Simulation summary

monoclinic HfTeSe4 (C2/m, no. 12), 2D sheet, number of layers: 2 | HSE06+D3 (remark: doubtful: the k-points may have missed a band edge, or a crossing of bands) | E_vac − E_CBM: 4.4 eV
Ba2Y2O5 (C2/m), (010) surface, 4.3 Å film | PBEsol | E_vac − E_CBM: 1.1 eV
tetragonal HgI2 (I4_1/amd, no. 141), 2D sheet, 1L | HISS | E_vac − E_CBM: 4.1 eV
trigonal CsCrVCl6 (11-20) surface (P312, no. 149), 12.4 Å slab | PBEsol | E_vac − E_CBM: 4.6 eV
tetragonal BeZnSn2As4 (100) surface (I-4, no. 82), 14.3 Å slab | HSE06 | E_vac − E_CBM: 3.7 eV
monoclinic Bi2AsS2 (010) surface (C2/m, no. 12), 8.1 Å slab | HSE06 | E_vac − E_CBM: 5.1 eV
Cs2HfCl4Br2 (C2/m), (110) surface, 12.7 Å film | r2SCAN | E_vac − E_CBM: 2.0 eV
orthorhombic Sc2S3 (010) surface (Fddd, no. 70), 10.3 Å slab | r2SCAN | E_vac − E_CBM: 4.3 eV
monoclinic MgZn3S4 (010) surface (Cm, no. 8), 9.6 Å slab | HISS | E_vac − E_CBM: 2.9 eV
Ge2SSe, neutral Se monovacancy in a sheet, supercell of 32 atoms | r2SCAN | E_vac − E_CBM: 3.7 eV
monoclinic Ag2HgSiSe3Te (010) surface (Cm, no. 8), 16.7 Å slab | HSE06 | E_vac − E_CBM: 4.6 eV
K2HSBr (P21/m), (010) surface, 7.2 Å film | PBEsol | E_vac − E_CBM: 1.8 eV
cubic CdO (110) surface (Pm-3n, no. 223), 8.8 Å slab | LAK | E_vac − E_CBM: 4.7 eV
hexagonal Zr2N2Se (10-11) surface (P6_3/mmc, no. 194), 9.2 Å slab | r2SCAN | E_vac − E_CBM: 4.5 eV
WMoSSe3 (P21/m), sheet, 1 layer | TM (remark: doubtful) | E_vac − E_CBM: 3.9 eV
orthorhombic TlO4Cl (001) surface (Pnma, no. 62), 11.2 Å slab | LDA | E_vac − E_CBM: 3.0 eV
BaMgO2 (P4/nmm), (100) surface, 9.8 Å film | PBEsol | E_vac − E_CBM: 1.3 eV
monoclinic FeBi2HfO6 (010) surface (P2_1/c, no. 14), 12.0 Å slab | TM | E_vac − E_CBM: 3.6 eV
Sn5S6Se4, 2D sheet | r²SCAN+rVV10 | E_vac − E_CBM: 5.2 eV
Al3PAs2 (P63mc), (10-10) surface, 3.4 Å film | vdW-DF-cx | E_vac − E_CBM: 3.2 eV
orthorhombic Cd2ZnSe3 (110) surface (Cmc2_1, no. 36), 12.3 Å slab | HSE12 | E_vac − E_CBM: 3.9 eV
tetragonal AgTaO3 (100) surface (P4/mbm, no. 127), 5.5 Å slab | r2SCAN | E_vac − E_CBM: 3.5 eV
Li3ClI2 (Imm2), (100) surface, 6.4 Å film | BEEF-vdW | E_vac − E_CBM: 2.4 eV
rhombohedral Cs3Rb2CuSb2 (11-20) surface (R-3m, no. 166), 12.5 Å slab | HISS | E_vac − E_CBM: 1.6 eV
monoclinic Ga2AlB2P5 (010) surface (Cm, no. 8), 3.5 Å slab | r²SCAN+D4 | E_vac − E_CBM: 3.9 eV
monoclinic In3GaPSb3 (010) surface (Cm, no. 8), 8.8 Å slab | GAM | E_vac − E_CBM: 3.7 eV
Ba2TiS3Se (Immm), (010) surface, 4.9 Å film | r2SCAN | E_vac − E_CBM: 3.2 eV
SrAu2SnS4 (I222), (010) surface, 19.0 Å film | PBEsol | E_vac − E_CBM: 4.3 eV
Cs2IrFCl5 (I4mm), (100) surface, 3.6 Å film | r²SCAN+D3(BJ) | E_vac − E_CBM: 5.5 eV
trigonal MnPd2O6 (P-31m, no. 162), 2D sheet, 1L | LDA | E_vac − E_CBM: 6.8 eV
trigonal GaBAs2 (11-20) surface (P3m1, no. 156), 3.7 Å slab | SCAN | E_vac − E_CBM: 4.2 eV
TaAsO5 (P4/n), (100) surface, 13.3 Å film | HSE06 | E_vac − E_CBM: 4.6 eV